Calculations on an O atom (bonded to 2 Ga and 1 Zn at 1.87 to 1.95 Å) in amorphous In-Ga-Zn-O (In:Ga:Zn = 2:2:1) (no defects, quench #7) with LAK on r2SCAN geometries (remark: such values missed their lab check; a learned potential made the glass) yield a ¹⁷O quadrupole coupling constant (C_Q) of 3.42 MHz.
With r2SCAN with semicore states, we obtain for an O atom (bonded to 2 In, 1 Ga and 1 Zn at 1.84 to 2.41 Å) in amorphous InGaZnO4 (defect-free, quenched sample 3) (remark: such values missed their lab check; a learned potential made the glass) a ¹⁷O quadrupole coupling constant (C_Q) of -3.39 MHz.
With LAK on r2SCAN geometries, we obtain for an O atom (bonded to 3 Ga; 3.90 Å from the defect) at interstitial H (charge -1; as a hydroxyl; nearest metals Ga at 2.4 Å, Ga at 2.6 Å, Ga at 2.7 Å, Ga at 2.8 Å and Ga at 2.9 Å) in amorphous Ga2O3 (remark: such values missed their lab check; a learned potential made the glass; metals trap two of the electrons, and in HSE06 such forms are almost never as stable as charge +1; includes a lasting rearrangement of the glass) a ¹⁷O quadrupole coupling constant (C_Q) of 4.72 MHz.
Calculations on an O atom (bonded to 2 Ga and 2 Zn; 3.00 Å from the defect) at an O vacancy holding one H (charge -1; as H on metal; the missing O was bonded to 1 Ga and 3 Zn; nearest metals Ga at 1.5 Å, Zn at 1.7 Å, Zn at 1.8 Å, Zn at 2.0 Å and Ga at 3.3 Å) in amorphous Ga-Zn oxide (Ga:Zn = 1:1) with r2SCAN meta-GGA (remark: such values missed their lab check; a learned potential made the glass; metals trap two of the electrons, and in HSE06 such forms are almost never as stable as charge +1) yield a ¹⁷O quadrupole coupling constant (C_Q) of -2.77 MHz and an EFG asymmetry parameter η of 0.49.
With LAK on r2SCAN geometries, we obtain for an O atom (bonded to 2 Ga and 1 Zn at 1.92 to 2.00 Å) in amorphous In-Ga-Zn-O (In:Ga:Zn = 1:3:2) (no defects, quench #2) (remark: such values missed their lab check; a learned potential made the glass) a ¹⁷O quadrupole coupling constant (C_Q) of 3.61 MHz.
With LAK on r2SCAN geometries, we obtain for an O atom (bonded to 1 Ga and 3 Zn; 2.91 Å from the defect) at an O vacancy holding one H (charge -1; as H on metal; the missing O was bonded to 4 Zn; nearest metals Zn at 1.7 Å, Zn at 2.1 Å, Zn at 2.2 Å, Zn at 2.7 Å and Ga at 3.1 Å) in a-GaZnO (Ga:Zn = 1:5) (remark: such values missed their lab check; a learned potential made the glass; it may ionize in a larger cell; metals trap two of the electrons, and in HSE06 such forms are almost never as stable as charge +1) a ¹⁷O quadrupole coupling constant (C_Q) of 2.30 MHz.
With HSE06 on r2SCAN geometries, we obtain for an O atom (bonded to 2 Ga and 1 Zn; to 3 Ga and 1 Zn without the defect; 2.33 Å from the defect) at an O vacancy holding one H (charge -1; as H on metal; the missing O was bonded to 2 Ga and 2 Zn; nearest metals Ga at 1.4 Å, Ga at 1.7 Å, Ga at 2.1 Å, Ga at 3.0 Å and Ga at 3.6 Å) in a-GaZnO (Ga:Zn = 5:1) (remark: such values missed their lab check; a learned potential made the glass; metals trap two of the electrons, and in HSE06 such forms are almost never as stable as charge +1) a ¹⁷O quadrupole coupling constant (C_Q) of 5.37 MHz.
With LAK on r2SCAN geometries, we obtain for an O atom (bonded to 2 In and 1 Zn; 3.66 Å from the defect) at an O vacancy (charge +2; the missing O was bonded to 1 In, 1 Ga and 2 Zn; nearest metals Zn at 2.0 Å, Ga at 2.1 Å, In at 2.3 Å, Zn at 2.8 Å and Zn at 3.0 Å) in amorphous In-Ga-Zn-O (In:Ga:Zn = 5:1:6) (remark: such values missed their lab check; a learned potential made the glass) a ¹⁷O quadrupole coupling constant (C_Q) of 4.91 MHz.
With HSE06 on r2SCAN geometries, we obtain for an O atom (bonded to 3 In and 1 Ga; 3.92 Å from the defect) at interstitial H (charge +1; as a hydroxyl; nearest metals In at 2.6 Å, Ga at 2.6 Å, In at 2.6 Å, Ga at 2.6 Å and In at 2.9 Å) in amorphous In-Ga-Zn-O (In:Ga:Zn = 2:1:1) (remark: such values missed their lab check; a learned potential made the glass; includes a lasting rearrangement of the glass) a ¹⁷O quadrupole coupling constant (C_Q) of -2.33 MHz.
With HSE06 on r2SCAN geometries, we obtain for an O atom (bonded to 1 In and 3 Zn; 3.26 Å from the defect) at an O vacancy holding one H (charge -1; as H on metal; the missing O was bonded to 1 In, 1 Ga and 2 Zn; nearest metals In at 1.7 Å, In at 2.1 Å, Zn at 2.2 Å, Ga at 2.7 Å and Zn at 3.2 Å) in amorphous In-Ga-Zn-O (In:Ga:Zn = 1:1:2) (remark: such values missed their lab check; a learned potential made the glass; metals trap two of the electrons, and in HSE06 such forms are almost never as stable as charge +1; includes a lasting rearrangement of the glass) a ¹⁷O quadrupole coupling constant (C_Q) of -0.91 MHz.
Calculations on an O atom (bonded to 3 In and 1 Zn; 3.78 Å from the defect) at interstitial H (charge -1; as a hydroxyl; nearest metals Zn at 2.4 Å, Zn at 2.5 Å, In at 2.5 Å, In at 2.6 Å and In at 2.7 Å) in a-InZnO (In:Zn = 1:1) with LAK on r2SCAN geometries (remark: such values missed their lab check; a learned potential made the glass; it may ionize in a larger cell; metals trap two of the electrons, and in HSE06 such forms are almost never as stable as charge +1; includes a lasting rearrangement of the glass) yield a ¹⁷O quadrupole coupling constant (C_Q) of 1.73 MHz.
With r2SCAN meta-GGA, we obtain for an O atom (bonded to 2 Ga and 2 Zn; 3.48 Å from the defect) at interstitial H (charge -1; as a hydroxyl; nearest metals Zn at 2.5 Å, Ga at 2.9 Å, In at 2.9 Å, Ga at 2.9 Å and In at 3.0 Å) in amorphous In-Ga-Zn oxide (In:Ga:Zn = 3:1:2) (remark: such values missed their lab check; a learned potential made the glass; it may ionize in a larger cell; metals trap two of the electrons, and in HSE06 such forms are almost never as stable as charge +1; the sign means little, as η is near 1) a ¹⁷O quadrupole coupling constant (C_Q) of -2.73 MHz and an EFG asymmetry parameter η of 0.97.
With r2SCAN meta-GGA, we obtain for an O atom (bonded to 2 In and 2 Ga; 2.61 Å from the defect) at an O vacancy (charge 0; the missing O was bonded to 1 In and 3 Ga; nearest metals In at 1.8 Å, Ga at 1.9 Å, Ga at 2.3 Å, Ga at 2.3 Å and Ga at 3.2 Å) in a-InGaO (In:Ga = 1:2) (remark: such values missed their lab check; a learned potential made the glass) a ¹⁷O quadrupole coupling constant (C_Q) of 2.35 MHz and an EFG asymmetry parameter η of 0.38.
Calculations on an O atom (bonded to 2 In and 1 Ga; 3.55 Å from the defect) at an O vacancy holding two H (charge +2; as one H on metal and a hydroxyl; the missing O was bonded to 4 In; nearest metals In at 2.1 Å, In at 2.2 Å, In at 2.3 Å, In at 2.7 Å and In at 3.6 Å) in amorphous In-Ga-Zn-O (In:Ga:Zn = 4:1:1) with LAK on r2SCAN geometries (remark: such values missed their lab check; a learned potential made the glass; includes a lasting rearrangement of the glass) yield a ¹⁷O quadrupole coupling constant (C_Q) of 5.25 MHz.
With HSE06 on r2SCAN geometries, we obtain for an O atom (bonded to 1 In and 4 Zn; to 1 In and 3 Zn without the defect; 3.47 Å from the defect) at an O vacancy (charge 0; the missing O was bonded to 2 In and 2 Zn; nearest metals In at 1.4 Å, Zn at 2.1 Å, In at 2.7 Å, Zn at 3.2 Å and Zn at 3.3 Å) in amorphous In-Zn oxide (In:Zn = 1:3) (remark: such values missed their lab check; a learned potential made the glass; includes a lasting rearrangement of the glass) a ¹⁷O quadrupole coupling constant (C_Q) of 2.98 MHz.
With HSE06 on r2SCAN geometries, we obtain for an O atom (bonded to 3 In and 1 Zn at 2.08 to 2.21 Å) in amorphous In-Ga-Zn oxide (In:Ga:Zn = 4:2:3) (defect-free, quenched sample 4) (remark: such values missed their lab check; a learned potential made the glass) a ¹⁷O quadrupole coupling constant (C_Q) of 2.02 MHz.
With r2SCAN meta-GGA, we obtain for an O atom (bonded to 3 In and 1 Zn at 2.00 to 2.53 Å) in amorphous In-Ga-Zn oxide (In:Ga:Zn = 3:1:1) (defect-free, quenched sample 4) (remark: such values missed their lab check; a learned potential made the glass) a ¹⁷O quadrupole coupling constant (C_Q) of -2.15 MHz and an EFG asymmetry parameter η of 0.83.
With LAK on r2SCAN geometries, we obtain for an O atom (bonded to 2 In, 1 Ga and 1 Zn at 1.89 to 2.41 Å) in amorphous In-Ga-Zn oxide (In:Ga:Zn = 3:2:1) (defect-free, quenched sample 2) (remark: such values missed their lab check; a learned potential made the glass) a ¹⁷O quadrupole coupling constant (C_Q) of -3.61 MHz.
With LAK on r2SCAN geometries, we obtain for an O atom (bonded to 3 In and 1 Zn; 2.98 Å from the defect) at an O vacancy (charge +2; the missing O was bonded to 3 In and 1 Zn; nearest metals Zn at 1.9 Å, In at 2.3 Å, In at 2.6 Å, In at 2.7 Å and In at 3.2 Å) in a-InZnO (In:Zn = 2:1) (remark: such values missed their lab check; a learned potential made the glass) a ¹⁷O quadrupole coupling constant (C_Q) of 2.38 MHz.
With r2SCAN with semicore states, we obtain for an O atom (bonded to 3 Ga at 1.85 to 1.90 Å) (the higher in coupling of 2 such) in amorphous In-Ga-Zn oxide (In:Ga:Zn = 1:2:1) (defect-free, quenched sample 4) (remark: such values missed their lab check; a learned potential made the glass) a ¹⁷O quadrupole coupling constant (C_Q) of 6.22 MHz.
With LAK on r2SCAN geometries, we obtain for an O atom (bonded to 3 Ga; 2.23 Å from the defect) at an O vacancy holding one H (charge -1; as H on metal; the missing O was bonded to 3 Ga; nearest metals Ga at 1.5 Å, Ga at 1.6 Å, Ga at 2.1 Å, Ga at 2.7 Å and Ga at 3.4 Å) in amorphous In-Ga-Zn-O (In:Ga:Zn = 1:4:1) (remark: such values missed their lab check; a learned potential made the glass; metals trap two of the electrons, and in HSE06 such forms are almost never as stable as charge +1) a ¹⁷O quadrupole coupling constant (C_Q) of 4.89 MHz.
With HSE06 on r2SCAN geometries, we obtain for an O atom (bonded to 2 In and 1 Ga; 2.90 Å from the defect) at an O vacancy (charge +2; the missing O was bonded to 1 In, 1 Ga and 1 Zn; nearest metals In at 2.8 Å, Zn at 2.9 Å, Ga at 3.1 Å, In at 3.3 Å and Ga at 3.5 Å) in amorphous In-Ga-Zn-O (In:Ga:Zn = 2:3:1) (remark: such values missed their lab check; a learned potential made the glass; includes a lasting rearrangement of the glass) a ¹⁷O quadrupole coupling constant (C_Q) of 5.35 MHz.
Calculations on an O atom (bonded to 3 In at 2.10 to 2.19 Å) in amorphous In<sub>2</sub>O<sub>3</sub> (no defects, quench #2) with r2SCAN meta-GGA (remark: such values missed their lab check; a learned potential made the glass) yield a ¹⁷O quadrupole coupling constant (C_Q) of 4.02 MHz and an EFG asymmetry parameter η of 0.62.
With r2SCAN with semicore states, we obtain for an O atom (bonded to 1 In, 2 Ga and 1 Zn at 1.84 to 2.18 Å) in amorphous In-Ga-Zn oxide (In:Ga:Zn = 2:1:3) (defect-free, quenched sample 2) (remark: such values missed their lab check; a learned potential made the glass) a ¹⁷O quadrupole coupling constant (C_Q) of 2.43 MHz.
With r2SCAN meta-GGA, we obtain for an O atom (bonded to 2 In and 2 Zn at 1.95 to 2.22 Å) in amorphous In-Ga-Zn-O (In:Ga:Zn = 1:1:4) (no defects, quench #3) (remark: such values missed their lab check; a learned potential made the glass) a ¹⁷O quadrupole coupling constant (C_Q) of -2.01 MHz and an EFG asymmetry parameter η of 0.53.